F_N in α-GaN (net spin 0 μB at charge +2 and 1 μB at charge +1) was studied in HISS (remark: one charge is never the lowest (negative U); one vibration describes it poorly; from an extrapolated curve; such values missed their lab check), where its dimensionless Huang–Rhys coupling constant S for the defect relaxing in charge state +1 from its charge +2 geometry equals 35.

Interstitial Fe next to interstitial H in diamond cubic Si (space group Fd-3m) (net spin 2 μB at charge +1 and 3 μB at charge 0, in a metastable form at charge 0) was studied in r2SCAN (remark: one vibration describes it poorly; such values missed their lab check), where its dimensionless Huang–Rhys coupling constant S for the defect relaxing in charge state +1 from its charge 0 geometry equals 11, its accepting-mode phonon energy ħΩ for charge state +1, along the +1/0 configuration coordinate equals 51 meV and its accepting-mode phonon energy ħΩ for charge state 0, along the +1/0 configuration coordinate equals 27 meV.

Within HISS, Pb_Si in β-N4Si3 (net spin 1 μB at charge -1 and 0 μB at charge -2) (remark: one charge is never the lowest (negative U); it has rearranged away from the named sites; one vibration describes it poorly; such values missed their lab check) is found to have a dimensionless Huang–Rhys coupling constant S for the defect relaxing in charge state -1 from its charge -2 geometry of 61, an accepting-mode phonon energy ħΩ for charge state -1, along the -1/-2 configuration coordinate of 20 meV, a dimensionless Huang–Rhys coupling constant S for the defect relaxing in charge state -2 from its charge -1 geometry of 180, an accepting-mode phonon energy ħΩ for charge state -2, along the -1/-2 configuration coordinate of 15 meV and a 0 K emission peak width (FWHM) for capture of a VBM hole by the -2 charge state of 0.41 eV.

Within r2SCAN, Hg on Zr's site in monoclinic ZrO2 (space group P21/c) (net spin 0 μB at charge 0 and 1 μB at charge -1, in a metastable form at charge -1) (remark: one charge is never the lowest (negative U); one vibration describes it poorly; from an extrapolated curve; such values missed their lab check) is found to have a dimensionless Huang–Rhys coupling constant S for the defect relaxing in charge state 0 from its charge -1 geometry of 14.

Within DD-r²SCAN, the Sb_Si–V_Ge complex in zinc-blende GeSi (an ordered alloy, net spin 1 μB at charge 0 and 0 μB at charge -1) (remark: the same atoms are lower as another defect; may be a broken-symmetry spin state; it has rearranged away from the named sites; a lower electronic state was found; one vibration describes it poorly; such values missed their lab check) is found to have a dimensionless Huang–Rhys coupling constant S for the defect relaxing in charge state 0 from its charge -1 geometry of 42, an accepting-mode phonon energy ħΩ for charge state 0, along the 0/-1 configuration coordinate of 9 meV, a dimensionless Huang–Rhys coupling constant S for the defect relaxing in charge state -1 from its charge 0 geometry of 12, an accepting-mode phonon energy ħΩ for charge state -1, along the 0/-1 configuration coordinate of 13 meV and a 0 K emission peak width (FWHM) for capture of a VBM hole by the -1 charge state of 0.06 eV.

Within r2SCAN, the N_O–H_i complex in monoclinic HfO2 (space group P21/c) (on the O site with 3 Hf neighbours at a mean 2.08 Å, net spin 0 μB at charge +2 and 1 μB at charge +1) (remark: one charge is never the lowest (negative U); one vibration describes it poorly; from an extrapolated curve; such values missed their lab check) is found to have a dimensionless Huang–Rhys coupling constant S for the defect relaxing in charge state +2 from its charge +1 geometry of 34 and a dimensionless Huang–Rhys coupling constant S for the defect relaxing in charge state +1 from its charge +2 geometry of 110.

Re_Si in quartz (O2Si) (space group P3221) (net spin 4 μB at charge -1 and 3 μB at charge -2, in a metastable form at charge -1) was studied in HISS (remark: one vibration describes it poorly; such values missed their lab check), where its dimensionless Huang–Rhys coupling constant S for the defect relaxing in charge state -1 from its charge -2 geometry equals 89, its accepting-mode phonon energy ħΩ for charge state -1, along the -1/-2 configuration coordinate equals 36 meV, its dimensionless Huang–Rhys coupling constant S for the defect relaxing in charge state -2 from its charge -1 geometry equals 55, its accepting-mode phonon energy ħΩ for charge state -2, along the -1/-2 configuration coordinate equals 43 meV and its 0 K emission peak width (FWHM) for capture of a VBM hole by the -2 charge state equals 0.53 eV.

Pd_Zn in wurtzite OZn (space group P63mc) (net spin 2 μB at charge +2 and 3 μB at charge +1) was studied in DD-r²SCAN (remark: a lower electronic state was found; one vibration describes it poorly; from an extrapolated curve; such values missed their lab check), where its dimensionless Huang–Rhys coupling constant S for the defect relaxing in charge state +2 from its charge +1 geometry equals 35.